First-principles data

[rev-vdW-DF2] cyclo[C(CHCH)CH(O)CHCHCHCH] adsorbed on Ru(10-11): shortest interfacial C–Ru bond, adsorbate C to surface Ru = 2.04 Å, shortest interfacial O–Ru bond, adsorbate O to surface Ru = 2.09 Å, r_max(C–C), adsorbate-internal bonds = 1.53 Å, C–O bond length in the adsorbate = 1.45 Å